Task: estimate the HSE06+BSE result for Ca3PSb (Pmmn).
Answer: median energy of optical excitations 3.266 eV